Calculated properties

At the PBE level, Cu_Pd in PdNiAuAg (space group Cm, No. 8) (16.7% Cu) shows a lattice parameter a of 9.381 angstrom, a b lattice parameter of 2.823 angstrom, a c lattice constant of 4.760 angstrom, an average distance from the impurity site to the 12 nearest atoms of 2.761 angstrom and a relative change in volume per atom of -0.974 %.
According to LDA, Ba2TiSnO6 (space group Fm-3m) has an elastic Debye temperature θ_D of 566.8 K.
According to PET-OMAD-S (machine-learned potential), ordered AgMg₁.₅Zn₀.₅ (space group P6₃/mmc, No. 194) (remark: doubtful: the cell and its end members may not have kept one structure) has a ΔH_mix relative to AgZn₂ (P63/mmc) and AgMg₂ (P63/mmc) of -53.64 meV per atom.
At the PBE level, Ge₂Si₄C (space group Cm, No. 8) shows a D(E) averaged from about 0.4 eV below to about 0.4 eV above E_F of 0.068 states/eV per atom.
At the PBE level, the (001) surface of karrooite (MgTi2O5) (space group Cmcm) (5.1 Å film) shows a mean nearest-neighbour distance of 1.823 angstrom, a separation of the film's two opposite outermost atomic planes of 4.138 angstrom and a shortest nearest-neighbor distance of 1.686 angstrom.
At the PBEsol level, a (101̄0)-oriented tantalum mononitride surface (space group P6̄2m, No. 189) (12.0 Å film) shows an E_surf of 3.0 J/m².
At the SevenNet-l3i5 (machine-learned potential) level, In₂Ga₄As₃P₃ (space group Cm, No. 8) shows an enthalpy of formation of -0.3 eV per atom.
At the PBE level, V_Hf[0] in HfCoNiSi₂ (space group I4̄m2, No. 119) (25-atom cell) shows a D(E) averaged from about 0.4 eV below to about 0.4 eV above E_F of 0.668 states/eV per atom.
According to PBE, a (100)-oriented Cu₃In₂AlO₆ surface (space group C2/m, No. 12) (14.3 Å film) has a CBM depth below vacuum of 5.5 eV.
As measured, ZnGeN2 (Pna21) has a band gap of 3.2 eV. At the HSE06@PBE level, β-NaFeO2-type zinc germanium dinitride shows a calculated smallest valence-to-conduction band gap at the same k-point of 3.005 eV.
At the HSE06 level, a sheet of Bi3SbSeTe5 (space group Cm) (1 layer) shows a calculated smallest valence-to-conduction band gap at the same k-point of 1.582 eV.
According to PBEsol, ordered BaSi₀.₅Ge₁.₅ (space group Imm2, No. 44) has a mean nearest-neighbour (NN) distance of silicon for a coordination number of 3 of 2.529 angstrom.
According to PBEsol, MgZn₄S₃O₂ (space group Imm2, No. 44) has an enthalpy of formation of -1.2 eV per atom.
At the LDA level, a (001)-oriented selenium monosulfide surface (space group P4/mmm, No. 123) (16.5 Å film) shows an E_surf of 0.3 J/m².
At the PBE level, As_C (next to 4 Si) in NbSiC₂ (space group P3m1, No. 156) (1 in 16) shows a lattice parameter a of 3.266 angstrom, a c lattice constant of 11.13 angstrom, an average distance from the impurity site to the 4 nearest atoms of 2.285 angstrom and a relative change in volume per atom of 4.087 %.
According to PBE+D3(BJ), a neutral Se-on-Si antisite in orthorhombic SiSe2 (space group Ibam) (36-atom cell, Si-rich) has a formation energy E_f of 3.2 eV.
According to PBE+D3, Se_S in cinnabar (mercuric sulfide) (1 in 12) (remark: doubtful: it includes the strain energy of another functional's geometry) has a substitution energy of 0.1 eV.
At the SevenNet-0+D3(BJ) (machine-learned potential) level, a two-dimensional crystal of ordered Hf₀.₈Zr₀.₂S₂ (space group C2/m, No. 12) (2 layers) shows a cleavage energy E_cl of 0.4 J/m².
At the PBE level, Bi₂Cl₅F (space group I4/mmm, No. 139) (remark: doubtful: the cell and its end members may not have kept one structure) shows a ΔH_mix relative to BiF₃ (Pm3̄m) and BiCl₃ (Pm3̄m) of 15.52 meV per atom.
According to vdW-DF-cx, a two-dimensional crystal of γ-gallium(II) selenide (space group R3m, No. 160) (3 layers) has a m_e* of 0.13 mₑ.
At the HSE06@PBE level, a (112̄0)-oriented CdZnSSe surface (space group R3m, No. 160) (8.0 Å film) shows a valence band maximum below the vacuum level of 6.5 eV.
According to HSE06@PBE, the (11-20) surface of In2GaAlO6 (space group R-3) (5.3 Å film) has a valence band maximum below the vacuum level of 7.6 eV.
At the r2SCAN+rVV10 level, the (100) surface of LaRhGe3 (space group I4mm) (6.6 Å film) shows a D(E) averaged from about 0.2 eV below to about 0.2 eV above E_F of 0.335 states/eV per atom.
At the PBE+D3(BJ) level, a two-dimensional crystal of ordered GaSe₀.₅S₀.₅ (space group R3m, No. 160) (1 layer) shows an enthalpy of formation of -0.6 eV per atom.